Computed values

r2SCAN on r2SCAN+rVV10 geometries predicts that an unsupported (100) nanosheet comprising 6 cationic layers of orthorhombic Pca21-Hf₀.₅Zr₀.₅O₂ (polar axis c, Hf and Zr in alternate planes, 1×2 cell, bare, doped with 1 Ta for Hf and 1 N for O per 51 Å² cell, dopants in the middle layers) (remark: not checked against measurements; the doped film is only metastable) has a solution energy, taking up monoclinic TaON and giving off monoclinic HfO₂ of 0.490 eV per Ta.